First-principles data

Ga5Al3As8 in R3m, R3m order with 25% unlike pairs / hybrid DFT (HSE06) / calculated lowest direct bandgap: 1.723 eV / total energy with respect to the R3m configuration with 38% unlike-atom pairs: -0.597 meV atom⁻¹
NbGaCa$_{2}$O$_{6}$ in I4/m / DFT (r2SCAN) / atomic volume: 11.6 Å³ per atom
B4BiAsSb2 in Amm2, +1.6% biaxial strain in the (001) plane, other dimensions held / evGW0@r2SCAN / calculated energy band gap: 0.95 eV
GeBr3 in R-3 / GW (G0W0@r2SCAN) / calculated lowest direct bandgap: 5.486 eV